{"formula": "NbTa3O10", "sg": "No. 6", "case": "+1% uniaxial strain along [001]", "xc": "HSE06@PBE", "calculated lowest direct bandgap [eV]": 4.346}
{"formula": "SnHf2SiO8", "sg": "No. 119", "case": "-3% biaxial strain in the (001) plane", "xc": "DFT (PBE)", "calculated lowest direct bandgap [eV]": 3.476}
{"formula": "BiBa2SbO6", "sg": "No. 148", "xc": "DFT (PBEsol)", "calculated lowest direct bandgap [eV]": 2.699}
{"formula": "ZnS", "sg": "No. 186", "case": "+1% biaxial strain in the (0001) plane", "xc": "DFT (PBEsol)", "calculated lowest direct bandgap [eV]": 1.985, "observed": "unstrained ZnS (β, zincblende, F-43m): band gap = 3.84 eV"}